HSE06 hybrid DFT gives the O_N–B_Al pair in wurtzite AlN [No. 186] (charge 0, spin 1/2, about Cs symmetry, nucleus: Al with 4 N at 1.88 to 1.94 Å, 3.25 Å from the atom with the most spin) (remark: the isotropic part lacks core polarization) an a_iso(²⁷Al) of 74.7 MHz and a ²⁷Al anisotropic hyperfine constant b (A∥ = a + 2b) of 3.30 MHz.
r2SCAN meta-GGA predicts that the Y_Ti defect in cubic perovskite O3SrTi has a Bader charge on Y for defect charge state q = +1 of 2.18 e.
DFT (PBEsol) gives the band of the N-C stretch of CH3 bonded to N (mixed with the N-C stretch of CH2 bonded to N and Ru; one mode per cell) at the reacting site after the step NMe2* → MeN=CH2* + H* (earlier: NMe2 is adsorbed alone) on adsorbate-free Ru(0001) (cell area 1.0 nm²) (remark: such values missed their lab check in r2SCAN+rVV10; the product may have lower forms) a vibrational frequency in the harmonic approximation of 1106 cm⁻¹.
r2SCAN meta-GGA predicts that an O atom (bonded to 3 In; 3.77 Å from the defect) at interstitial H (charge +1; as a hydroxyl; nearest metals Ga at 2.4 Å, Ga at 2.5 Å, Ga at 2.6 Å, In at 2.8 Å and Zn at 2.8 Å) in amorphous multicomponent oxide with In, Ga and Zn cations in a mole ratio of 2:3:1 (remark: not checked against measurements; a learned potential made the glass; without the cell's charged background, about 0.2 eV higher per unit of positive charge; with the core hole its sign may differ) has an O 1s BE shift (initial state only) vs. mean O BE of the defect-free film of 0.16 eV and an initial-state chemical shift of the O 1s XPS binding energy from the same atom's defect-free value of 0.07 eV.
r2SCAN+rVV10 on rescaled rev-vdW-DF2 geometries gives subsurface interstitial B under the Si-terminated NiSi2(111) surface (2.0 B atoms/nm², most stable site 2.58 to 5.16 Å deep) (remark: the same calculation in rev-vdW-DF2 missed its lab check on pure metals) an E_abs = E(host + B) − E(host) − [E(BH3, gas) − 3/2 E(H2, gas)] of 2.55 eV and an energy with respect to surface-adsorbed B of 1.59 eV.
r2SCAN+rVV10 predicts that Sn-doped polar orthorhombic Hf0.5Zr0.5O2 (Pca2₁) with Sn on 6.25% of cation sites ((111) film, -2% biaxial strain, one Hf15Zr15Sn2O64 SQS) has a volume per cation of 32.70 Å^3, an avg. polar displacement of anions vs. ideal fluorite lattice sites of 0.297 angstrom and a half the trace of the in-plane stress tensor (tensile positive) of -8.7 GPa.
r2SCAN meta-GGA gives an In atom (with a share of the trapped electrons; neighbours O at 2.16, 2.21, 2.25 and 2.45 Å; nearest metal In at 2.89 Å; 2.93 Å from the defect) at interstitial H (charge -1; as a hydroxyl; nearest metals Zn at 2.4 Å, Zn at 2.9 Å, In at 2.9 Å, Zn at 2.9 Å and In at 3.0 Å) in amorphous indium-zinc oxide (1:3 In:Zn) (remark: a learned potential made the glass; it may ionize in a larger cell; metals trap two of the electrons, and in HSE06 such forms are almost never as stable as charge +1; includes a lasting rearrangement of the glass) a Δns in the atomic sphere relative to the same atom without the defect of 0.18.
rev-vdW-DF2 gives the transition state for diffusion of H into the Cu(100) surface (the most weakly bound atom of an adsorbed layer of 10.2 H atoms/nm² (6 per cell), with the others left on the surface, between its most stable site on the surface and that up to 2.15 Å deep) (remark: rough, as the saddle is mainly a motion of other atoms; the saddle leads to a state with another adatom moved) a lower frequency of the two H modes orthogonal to the reaction coordinate in a rigid host of 474 cm⁻¹ and a higher of the two H vibrational frequencies perpendicular to the path (host atoms fixed) of 757 cm⁻¹.
PBEsol on HSE06 geometries predicts that N on O's site next to a vacancy of O in cubic Y2O3 [Ia-3] (charge +2, spin 1/2, about C1 symmetry, nucleus: Y with 4 O at 2.16 to 2.24 Å and 1 N at 2.21 Å, 2.21 Å from the atom with the most spin) (remark: the isotropic part lacks core polarization) has an A_iso(⁸⁹Y) of -23.9 MHz and a ⁸⁹Y dipolar hyperfine coupling constant T (A∥ = A_iso + 2T) of -8.58 MHz.
HSE06 hybrid DFT gives the F_i–Sn_In pair in bixbyite In2O3 (lowest-energy structure taken separately for each charge) (remark: not checked against measurements) a P_min (q = 0), lowest principal value of the elastic dipole tensor Pij (P > 0 for expansion) of 0.6 eV, a median of the three elastic dipole tensor eigenvalues for the defect with charge 0 (positive when the crystal tends to expand) of 5.4 eV and a highest principal component of the elastic dipole tensor, P_max (charge state 0, positive for expansion of the host) of 7.1 eV.
harmonic transition-state theory on rev-vdW-DF2 gives SiH4* → SiH3* + H* on Si-terminated C54-TiSi2(111) with preadsorbed CH3 at 10.3 nm⁻² (surface cell area 1.36 nm²) (remark: this method missed its lab check on clean surfaces' barriers; the layer has a lower arrangement that the search missed; the surface itself rearranges; may include a further rebuilding of the surface) a log10 of the reactive uptake coefficient at 300 °C, excluding site blocking by the layer of -9.5.
r2SCAN meta-GGA predicts that an O atom (bonded to 2 Ga and 1 Zn; 2.78 Å from the defect) at an O vacancy (charge +2; the missing O was bonded to 2 Ga and 2 Zn; nearest metals Ga at 1.7 Å, Zn at 2.1 Å, Ga at 2.5 Å, Zn at 2.7 Å and Ga at 3.1 Å) in low-density amorphous InGaZnO4 (4.75 g/cm³) (remark: not checked against measurements; a learned potential made the glass; includes a lasting rearrangement of the glass; without the cell's charged background, about 0.2 eV higher per unit of positive charge; with the core hole its sign may differ) has an O 1s BE shift (initial state only) vs. mean O BE of the defect-free film of 0.51 eV and an initial-state chemical shift of the O 1s XPS binding energy from the same atom's defect-free value of 0.27 eV.